Relaxed structures from a DFT study of Sn on Zn's site at the threading screw (c-type) dislocation in ZnO (P63mc)

They can include metastable forms and reference structures, such as a clean host or a free molecule. Learned potentials proposed many of the starting structures, and made any amorphous part.

The defect in the dipole's cell (O336SnZn335), relaxed in r2SCAN:
672
Lattice="17.7143 -19.567 2.6031 20.9673 19.567 -2.603 0 0 10.4225" pbc="T T T"
O 27.637 12.13 -1.479
O 18.022 12.122 -1.383
O 21.218 12.129 -1.254
O 24.434 12.128 -1.286
O 16.405 14.898 -1.344
Zn 14.753 10.232 -1.072
O 22.821 14.949 -1.086
O 19.594 14.961 -1.135
Zn 16.401 7.477 -0.862
Zn 27.687 10.252 -0.898
Zn 26.089 7.436 -0.764
Zn 17.997 10.245 -0.788
Zn 16.35 12.995 -0.839
O 21.217 17.757 -0.804
Zn 19.616 7.442 -0.671
Zn 21.224 10.245 -0.67
Zn 24.46 10.244 -0.707
Zn 26.075 13.045 -0.693
Zn 18.002 4.651 -0.589
Zn 22.857 7.442 -0.64
Zn 19.593 13.05 -0.63
Zn 22.833 13.041 -0.582
Zn 24.499 4.638 -0.535
Zn 21.244 4.654 -0.486
Zn 17.945 15.817 -0.494
Zn 21.204 15.827 -0.378
Zn 19.634 1.879 -0.248
Zn 22.878 1.871 -0.241
O 35.657 1.901 -0.217
O 5.123 4.642 -0.104
Zn 1.874 0.897 0.119
Zn 5.111 0.886 0.108
O 32.338 1.9 0.142
O 8.303 4.759 0.086
Zn 14.591 -0.882 0.177
Zn 27.593 -0.87 0.178
Zn 8.311 0.841 0.196
Zn 37.312 0.894 0.179
O 9.77 2.115 0.175
O 34.053 4.681 0.287
Zn 34.008 0.943 0.357
O 9.993 7.438 0.41
Zn 16.342 -3.654 0.514
Zn 26.039 -3.682 0.507
Zn 6.725 3.657 0.506
O 11.597 10.234 0.549
O 11.446 -4.631 0.62
O 11.651 4.633 0.598
O 30.977 -4.657 0.671
Zn 30.825 -1.5 0.709
Zn 11.545 1.538 0.75
O 30.828 4.668 0.768
O 13.22 7.454 0.777
Zn 27.592 -6.605 0.917
Zn 29.145 -3.961 0.907
Zn 13.122 -3.573 0.858
Zn 9.831 3.912 0.926
Zn 8.28 6.564 0.853
O 29.245 7.459 0.945
O 14.81 10.275 0.909
Zn 32.506 3.629 1.004
O 8.267 -4.606 1.096
O 13.45 1.99 1.074
O 14.843 4.692 1.129
O 16.434 7.472 1.117
O 27.623 10.249 1.08
O 16.356 13.168 1.137
O 32.743 -1.956 1.197
O 9.951 -1.709 1.206
O 27.656 4.607 1.218
Zn 11.544 6.513 1.21
O 26.038 7.434 1.214
O 18.009 10.308 1.19
Zn 11.558 -6.481 1.251
Zn 30.859 -6.538 1.299
O 22.832 7.444 1.341
O 19.617 7.45 1.308
O 21.213 10.278 1.309
O 24.424 10.269 1.273
O 19.587 13.122 1.349
O 26.019 13.091 1.288
Zn 9.943 -9.302 1.4
O 5.083 -4.614 1.414
O 29.323 1.711 1.359
O 18.005 4.613 1.391
O 24.455 4.614 1.45
Zn 30.927 6.527 1.388
Zn 13.142 9.325 1.375
O 22.804 13.088 1.396
Zn 9.961 -3.684 1.513
O 21.226 4.622 1.495
Zn 14.721 12.132 1.55
O 17.918 15.947 1.48
Zn 8.337 -6.502 1.624
O 6.703 -1.812 1.587
O 26.048 1.811 1.627
Zn 29.349 3.704 1.626
Zn 13.157 3.823 1.649
Zn 14.764 6.582 1.647
Zn 29.298 9.33 1.558
O 21.17 15.893 1.599
Zn 32.428 -3.788 1.735
O 16.361 1.77 1.653
O 19.595 1.809 1.733
O 22.831 1.813 1.741
Zn 27.702 6.516 1.731
Zn 16.367 9.348 1.701
O 3.488 -1.813 1.756
O 35.71 -1.79 1.799
Zn 26.057 9.309 1.815
Zn 27.65 12.088 1.761
Zn 17.932 12.171 1.84
Zn 16.217 15.019 1.827
Zn 17.98 6.52 1.898
Zn 19.583 9.335 1.892
Zn 22.824 9.326 1.934
Zn 24.432 12.122 1.944
Zn 6.744 -3.742 2.013
Zn 16.347 3.722 1.986
Zn 21.216 6.528 2.007
Zn 24.458 6.52 1.96
Zn 21.18 12.134 1.975
O 17.917 -0.991 2.072
O 21.178 -0.978 2.054
O 24.405 -0.988 2.073
O 1.874 0.977 2.101
O 5.132 0.979 2.096
Zn 26.097 3.736 2.07
Zn 19.515 14.947 2.103
Zn 22.796 14.913 2.142
Zn 3.489 -3.74 2.187
O 14.556 -1.048 2.211
O 27.535 -1.008 2.165
O 8.359 1.01 2.198
O 37.305 0.985 2.162
Zn 19.595 3.735 2.169
Zn 22.843 3.735 2.186
Zn 8.257 -0.927 2.28
Zn 11.058 -0.637 2.26
Zn 27.609 0.927 2.304
Zn 14.642 0.958 2.277
O 19.567 -3.753 2.351
O 22.812 -3.762 2.362
Zn 33.999 -0.987 2.378
Zn 17.968 0.948 2.443
Zn 24.445 0.947 2.444
O 34.008 1.01 2.363
Zn 21.152 17.695 2.403
O 19.585 -14.916 2.453
O 21.197 -6.536 2.541
O 26.051 -3.777 2.502
O 16.317 -3.749 2.493
Zn 1.882 -0.953 2.512
Zn 5.117 -0.961 2.453
Zn 37.328 -0.948 2.55
Zn 30.427 0.735 2.493
Zn 21.21 0.95 2.47
O 6.751 3.749 2.496
O 16.33 -14.9 2.56
O 17.966 -12.123 2.642
O 21.208 -12.127 2.603
O 19.585 -9.326 2.636
O 24.442 -6.558 2.632
O 17.962 -6.526 2.604
O 30.623 -1.178 2.584
O 24.422 -12.1 2.717
O 22.814 -9.323 2.662
O 11.554 1.121 2.7
O 14.726 -12.095 2.84
O 26.065 -9.367 2.846
O 16.353 -9.327 2.761
O 14.72 -6.561 2.816
O 13.071 -3.79 2.846
Zn 16.286 -1.802 2.843
Zn 19.552 -1.831 2.785
Zn 22.78 -1.84 2.798
Zn 3.505 1.825 2.821
O 8.348 6.556 2.829
O 27.657 -6.61 2.894
O 29.219 -3.923 2.871
Zn 25.936 -1.855 2.926
Zn 6.721 1.819 2.921
O 9.955 3.842 2.878
Zn 17.974 -15.881 3.038
Zn 21.205 -15.893 3.006
O 13.101 -9.302 3.031
Zn 21.182 -4.633 3.046
Zn 35.716 1.815 2.974
O 32.434 3.725 2.998
O 9.987 9.3 3.005
Zn 24.393 -4.654 3.118
Zn 17.965 -4.619 3.112
Zn 28.906 -2.026 3.065
Zn 5.103 4.626 3.118
Zn 14.757 -15.873 3.239
Zn 19.594 -13.085 3.193
Zn 22.806 -13.095 3.233
O 11.477 -12.093 3.158
Zn 19.587 -7.445 3.222
Zn 22.792 -7.444 3.242
O 11.483 -6.496 3.231
Zn 9.825 1.913 3.225
O 11.607 6.485 3.193
Zn 16.374 -13.069 3.309
Zn 17.991 -10.267 3.307
Zn 21.196 -10.27 3.262
O 30.916 -6.508 3.282
Zn 14.768 -4.662 3.316
Zn 24.39 -10.254 3.378
O 9.877 -9.298 3.378
Zn 25.984 -7.495 3.426
Zn 16.388 -7.448 3.351
Zn 27.521 -4.733 3.418
Zn 13.188 -1.927 3.407
Zn 8.257 4.671 3.392
Zn 34.132 4.67 3.436
O 30.858 6.502 3.371
O 13.211 9.279 3.354
Zn 14.77 -10.237 3.502
O 9.752 -3.835 3.482
O 29.245 9.314 3.538
O 14.82 12.092 3.523
Zn 13.156 -13.038 3.571
Zn 27.64 -10.26 3.63
O 8.236 -6.542 3.604
Zn 32.676 1.881 3.552
O 13.155 3.584 3.617
O 29.23 3.723 3.625
O 14.801 6.453 3.621
Zn 9.928 7.431 3.629
Zn 29.236 -7.459 3.729
Zn 13.162 -7.432 3.654
O 32.327 -3.422 3.737
O 27.638 6.513 3.714
O 16.418 9.28 3.677
O 27.621 12.108 3.739
Zn 11.552 -10.238 3.815
Zn 11.536 -4.609 3.819
O 26.026 9.305 3.795
Zn 11.538 10.234 3.786
O 18.006 12.125 3.816
O 16.392 14.965 3.792
Zn 30.738 -4.669 3.904
Zn 11.483 4.631 3.853
O 18.016 6.461 3.876
O 24.443 6.463 3.942
O 19.618 9.294 3.869
O 22.828 9.298 3.913
O 24.429 12.134 3.924
Zn 9.941 -7.439 4.022
O 6.657 -3.649 4.002
O 11.335 -1.38 3.97
O 16.391 3.644 3.964
Zn 30.957 4.638 3.977
O 21.23 6.478 3.985
Zn 13.13 7.427 4.025
O 21.211 12.127 3.956
O 26.083 3.621 4.063
O 19.615 3.673 4.147
Zn 14.753 10.226 4.142
O 22.823 14.948 4.123
O 19.581 14.958 4.086
O 3.435 -3.677 4.166
O 22.844 3.666 4.167
Zn 29.316 7.454 4.162
O 8.16 -0.795 4.261
O 31.101 0.622 4.309
O 27.604 0.743 4.306
O 14.633 0.84 4.277
Zn 12.797 1.725 4.333
Zn 14.704 4.605 4.322
Zn 16.362 7.425 4.345
Zn 27.681 10.231 4.321
Zn 16.345 13.059 4.324
Zn 8.258 -4.757 4.38
Zn 9.544 -2.139 4.353
Sn 31.662 -1.49 4.441
O 5.037 -0.882 4.432
O 33.753 -0.848 4.413
O 17.956 0.89 4.42
O 24.433 0.855 4.429
Zn 17.977 10.245 4.409
O 21.239 17.747 4.384
O 1.814 -0.895 4.49
O 37.211 -0.887 4.524
O 21.209 0.888 4.45
Zn 28.887 2.111 4.519
Zn 27.679 4.725 4.46
Zn 19.596 7.438 4.534
Zn 26.065 7.458 4.452
Zn 21.212 10.242 4.538
Zn 24.448 10.253 4.504
Zn 26.07 13.052 4.518
Zn 5.079 -4.653 4.64
Zn 17.959 4.635 4.624
Zn 22.844 7.44 4.572
Zn 19.579 13.042 4.574
Zn 22.826 13.04 4.627
Zn 21.224 4.65 4.722
Zn 24.479 4.634 4.675
Zn 17.925 15.82 4.707
O 16.356 -1.871 4.831
O 19.605 -1.875 4.766
O 22.873 -1.888 4.779
O 3.509 1.868 4.803
Zn 16.26 1.855 4.785
Zn 21.203 15.819 4.822
Zn 6.66 -1.874 4.91
O 26.193 -1.894 4.904
Zn 35.496 -1.823 4.887
Zn 26.037 1.83 4.932
O 6.807 1.856 4.905
O 17.962 -15.809 5.018
O 21.213 -15.82 4.986
O 21.219 -4.654 5.026
O 29.584 -1.977 5.006
Zn 3.445 -1.882 4.99
Zn 19.574 1.872 4.956
Zn 22.827 1.865 4.977
O 35.656 1.875 4.969
O 24.487 -4.666 5.102
O 17.965 -4.645 5.091
O 5.149 4.635 5.1
O 14.716 -15.813 5.218
O 19.594 -13.036 5.171
O 22.832 -13.036 5.213
O 21.212 -10.241 5.241
O 19.592 -7.443 5.2
O 22.838 -7.442 5.221
O 10.136 1.872 5.156
O 16.345 -13.026 5.288
O 17.981 -10.251 5.284
O 16.375 -7.475 5.328
O 14.785 -4.76 5.295
Zn 17.987 -0.888 5.295
Zn 21.234 -0.905 5.286
Zn 24.501 -0.919 5.319
Zn 1.88 0.897 5.329
Zn 5.142 0.887 5.324
O 24.447 -10.236 5.354
O 26.082 -7.468 5.401
O 27.752 -4.676 5.389
O 13.322 -2.112 5.38
Zn 27.878 -0.948 5.402
Zn 14.785 -0.842 5.396
Zn 8.483 0.88 5.402
Zn 37.314 0.896 5.391
O 8.408 4.64 5.362
O 34.149 4.821 5.411
Zn 17.981 -17.729 5.456
O 13.107 -13.001 5.546
O 14.727 -10.221 5.479
O 32.655 2.242 5.509
O 13.095 -7.44 5.637
Zn 19.601 -3.676 5.586
Zn 22.838 -3.694 5.592
Zn 34.079 0.887 5.571
O 10.007 7.43 5.609
Zn 19.599 -14.937 5.685
O 29.333 -7.484 5.708
Zn 16.366 -3.656 5.706
Zn 26.071 -3.696 5.745
Zn 6.743 3.655 5.737
Zn 16.378 -14.928 5.798
Zn 21.205 -12.12 5.836
O 11.491 -10.242 5.796
Zn 17.993 -6.474 5.831
Zn 21.208 -6.482 5.777
O 11.439 -4.63 5.817
O 11.638 4.631 5.825
O 11.601 10.23 5.765
Zn 17.997 -12.127 5.876
Zn 19.601 -9.298 5.87
Zn 22.808 -9.293 5.902
Zn 24.435 -6.491 5.873
O 30.975 -4.706 5.871
Zn 24.399 -12.107 5.965
Zn 16.401 -9.322 5.996
O 9.87 -7.448 6.004
Zn 11.546 -1.531 5.961
O 30.803 4.686 5.964
Zn 8.334 6.483 6.048
O 13.208 7.428 6.001
Zn 14.782 -12.101 6.059
Zn 26.036 -9.323 6.08
Zn 14.809 -6.563 6.069
Zn 27.659 -6.522 6.111
Zn 13.26 -3.907 6.135
Zn 29.308 -3.662 6.104
Zn 9.961 3.578 6.07
O 29.229 7.49 6.142
O 14.813 10.237 6.12
Zn 30.966 1.579 6.153
Zn 13.163 -9.307 6.261
O 9.64 -1.986 6.294
Zn 32.638 4.015 6.307
O 14.822 4.606 6.294
O 16.42 7.43 6.322
O 27.637 10.293 6.299
O 16.446 13.021 6.307
Zn 11.566 -12.11 6.401
Zn 11.547 -6.508 6.433
O 8.247 -4.686 6.354
O 32.126 -1.786 6.413
O 13.144 1.712 6.402
O 29.074 1.987 6.405
O 27.637 4.682 6.437
Zn 11.528 6.484 6.448
O 26.031 7.465 6.43
O 18.03 10.238 6.388
O 19.629 7.425 6.515
O 21.229 10.26 6.518
O 24.432 10.279 6.483
O 26.042 13.107 6.497
Zn 9.948 -9.316 6.607
Zn 30.847 -6.539 6.552
O 5.082 -4.607 6.62
O 18.009 4.609 6.608
Zn 30.908 6.568 6.583
O 22.842 7.435 6.552
Zn 13.142 9.302 6.584
O 19.623 13.083 6.557
O 22.83 13.085 6.606
Zn 13.127 3.689 6.712
O 21.241 4.609 6.704
O 24.47 4.6 6.655
Zn 14.755 12.099 6.735
O 18.016 15.92 6.698
Zn 32.411 -3.711 6.828
O 16.393 1.809 6.782
Zn 14.75 6.503 6.82
Zn 29.304 9.355 6.772
O 21.231 15.89 6.802
Zn 8.326 -6.576 6.872
Zn 9.935 -3.818 6.869
O 6.73 -1.768 6.882
O 35.724 -1.803 6.881
O 19.616 1.807 6.938
O 26.122 1.754 6.905
Zn 16.37 9.308 6.902
O 3.496 -1.809 6.971
O 22.866 1.797 6.958
Zn 29.318 3.85 7.008
Zn 27.691 6.576 6.978
Zn 26.072 9.342 7.032
Zn 17.983 6.517 7.106
Zn 19.61 9.303 7.104
Zn 22.844 9.316 7.144
Zn 18.002 12.078 7.059
Zn 16.43 14.794 7.097
Zn 6.742 -3.72 7.213
Zn 16.348 3.74 7.207
Zn 21.23 6.514 7.217
Zn 24.469 6.509 7.17
Zn 21.221 12.112 7.188
Zn 24.463 12.13 7.156
O 17.968 -0.982 7.282
O 21.237 -0.983 7.267
O 24.519 -1.005 7.295
O 1.88 0.977 7.312
O 5.156 0.992 7.307
Zn 26.117 3.71 7.269
Zn 19.609 14.901 7.305
O 17.953 -17.692 7.44
Zn 3.49 -3.737 7.401
O 27.913 -1.077 7.404
O 14.74 -1.009 7.397
O 8.521 1.048 7.437
O 37.291 0.984 7.383
Zn 19.606 3.732 7.373
Zn 22.86 3.724 7.399
Zn 22.849 14.907 7.355
Zn 8.453 -0.959 7.504
Zn 12.029 0.652 7.461
Zn 14.837 0.929 7.479
O 22.853 -3.766 7.571
O 19.599 -3.748 7.565
Zn 27.81 0.927 7.56
Zn 17.985 0.959 7.639
O 34.066 1.078 7.56
Zn 21.272 17.677 7.64
O 19.599 -14.919 7.665
O 26.109 -3.78 7.719
O 16.343 -3.747 7.695
Zn 1.893 -0.953 7.722
Zn 37.386 -0.958 7.728
Zn 5.126 -0.948 7.677
Zn 31.504 -0.542 7.65
Zn 21.231 0.947 7.68
Zn 24.486 0.935 7.677
O 6.763 3.748 7.715
O 16.347 -14.902 7.778
O 21.225 -12.132 7.815
O 19.599 -9.327 7.848
O 17.979 -6.524 7.811
O 21.217 -6.537 7.754
O 24.461 -6.547 7.849
Zn 34.519 -0.74 7.823
O 17.982 -12.122 7.854
O 24.464 -12.139 7.94
O 22.836 -9.333 7.878
O 11.544 -1.111 7.903
O 14.767 -12.046 8.036
O 16.373 -9.31 7.972
O 14.745 -6.549 8.046
Zn 19.604 -1.824 7.997
Zn 22.86 -1.841 7.996
Zn 3.519 1.828 8.026
O 8.361 6.56 8.023
O 26.077 -9.362 8.055
O 27.697 -6.599 8.084
O 13.138 -3.837 8.087
O 29.357 -3.832 8.082
Zn 16.379 -1.816 8.116
Zn 26.144 -1.835 8.05
O 30.934 1.179 8.11
Zn 6.793 1.802 8.07
O 10.012 3.791 8.058
Zn 21.222 -15.892 8.215
O 13.107 -9.289 8.24
Zn 35.767 1.914 8.232
O 32.505 3.906 8.25
O 9.981 9.298 8.216
Zn 17.987 -15.881 8.25
Zn 17.996 -4.619 8.312
Zn 21.218 -4.631 8.256
Zn 24.445 -4.637 8.344
Zn 5.114 4.614 8.339
Zn 14.75 -15.871 8.404
Zn 19.607 -13.086 8.405
Zn 22.823 -13.102 8.447
O 11.486 -12.074 8.382
Zn 19.604 -7.444 8.431
O 11.484 -6.477 8.416
Zn 13.271 -1.906 8.423
O 11.603 6.496 8.428
Zn 16.383 -13.066 8.513
Zn 18.003 -10.267 8.52
Zn 21.21 -10.272 8.474
Zn 22.816 -7.448 8.453
O 30.93 -6.522 8.532
Zn 8.314 4.662 8.529
Zn 24.417 -10.278 8.582
O 9.88 -9.269 8.588
Zn 26.022 -7.479 8.619
Zn 16.414 -7.441 8.578
Zn 14.837 -4.662 8.601
Zn 27.644 -4.698 8.558
Zn 29.255 -1.968 8.622
Zn 9.894 1.929 8.621
Zn 32.635 2.006 8.65
O 30.845 6.528 8.562
O 13.21 9.295 8.563
Zn 14.789 -10.201 8.716
O 13.332 3.837 8.682
Zn 34.215 4.733 8.743
O 29.244 9.316 8.75
O 14.826 12.096 8.717
Zn 13.21 -12.944 8.798
Zn 27.643 -10.274 8.838
O 8.291 -6.447 8.847
O 32.671 -3.822 8.786
O 9.941 -3.574 8.838
O 14.849 6.543 8.8
Zn 13.165 -7.417 8.854
Zn 9.924 7.431 8.85
O 16.433 9.317 8.882
Zn 11.554 -10.211 9.03
Zn 29.246 -7.461 8.953
O 29.31 3.603 8.968
Zn 11.549 4.611 9.023
O 27.662 6.462 8.955
O 26.04 9.295 9.01
Zn 11.534 10.231 8.992
Zn 11.612 -4.622 9.07
Zn 30.895 -4.635 9.095
O 18.031 6.475 9.088
O 24.451 6.466 9.15
O 19.63 9.296 9.085
O 22.835 9.299 9.124
O 6.705 -3.642 9.19
O 31.111 -1.442 9.231
O 11.748 1.384 9.175
O 16.424 3.649 9.197
O 26.083 3.646 9.248
Zn 30.962 4.683 9.219
O 21.241 6.48 9.196
Zn 13.144 7.439 9.217
Zn 9.963 -7.416 9.255
O 3.483 -3.676 9.379
O 19.641 3.675 9.353
O 22.859 3.673 9.378
Zn 29.312 7.459 9.391
Zn 8.395 -4.598 9.546
O 8.472 -0.84 9.502
O 14.917 0.795 9.459
Zn 6.731 -7.419 9.57
Zn 10.318 -1.718 9.558
O 27.831 0.837 9.554
O 18.041 0.88 9.618
Zn 13.538 2.143 9.554
Zn 14.827 4.758 9.576
Zn 32.93 -2.145 9.679
O 1.902 -0.894 9.7
O 5.147 -0.891 9.653
O 37.379 -0.882 9.705
O 34.3 -0.773 9.709
O 21.254 0.891 9.659
O 24.503 0.883 9.653
Zn 29.645 1.741 9.673
Zn 27.746 4.619 9.659
Zn 5.141 -4.636 9.853
Zn 6.845 -1.854 10.013
O 19.56 -1.873 9.978
O 22.812 -1.889 9.975
O 26.038 -1.906 10.03
O 3.493 1.872 10.007
O 16.266 -1.857 10.1
O 6.738 1.871 10.059
Zn 16.423 1.872 10.102
Zn 26.18 1.852 10.055
O 17.969 -15.81 10.231
O 21.219 -15.817 10.194
O 21.191 -4.654 10.235
Zn 3.538 -1.88 10.197
O 24.443 -4.671 10.322
O 17.93 -4.637 10.295
Zn 35.822 -1.917 10.268
O 14.726 -15.756 10.396
O 19.591 -13.032 10.383
O 22.827 -13.049 10.424
O 19.571 -7.436 10.411
O 22.815 -7.449 10.43
O 12.931 -1.871 10.355
O 16.351 -13.004 10.494
O 17.966 -10.229 10.498
O 21.201 -10.243 10.452
O 27.606 -4.811 10.533
Zn 17.936 -0.889 10.511
Zn 21.191 -0.901 10.493
Zn 24.422 -0.904 10.508
O 24.428 -10.257 10.557
O 26.033 -7.518 10.597
O 16.334 -7.425 10.553
O 14.672 -4.637 10.57
O 29.042 -2.157 10.584
Zn 17.988 -17.73 10.668
O 14.726 -10.197 10.693
O 13.131 -12.963 10.774
O 13.078 -7.427 10.833
Zn 19.576 -3.676 10.794
Zn 22.808 -3.687 10.802
Zn 19.608 -14.934 10.896
O 29.315 -7.476 10.936
Zn 16.399 -14.901 11.001
Zn 21.208 -12.122 11.047
O 11.488 -10.224 11.007
Zn 17.979 -6.462 11.049
Zn 21.195 -6.481 10.984
Zn 18.002 -12.107 11.086
Zn 19.596 -9.291 11.08
Zn 22.802 -9.3 11.107
Zn 24.417 -6.499 11.071
Zn 24.404 -12.129 11.163
Zn 16.391 -9.28 11.209
O 9.878 -7.431 11.231
Zn 14.807 -12.066 11.287
Zn 26.013 -9.359 11.289
Zn 14.752 -6.477 11.265
Zn 13.159 -9.284 11.474
Zn 11.559 -12.094 11.601
O 17.953 -17.687 12.647
